Computed values

| formula | symmetry | method | lowest zone-center optical phonon frequency (negative if imaginary) [cm-1] |
|---|---|---|---|
| trigonal Zn6SSe5 | P3m1, trigonal | PET-MAD-S 1.6 (machine-learned potential) | 33.48 |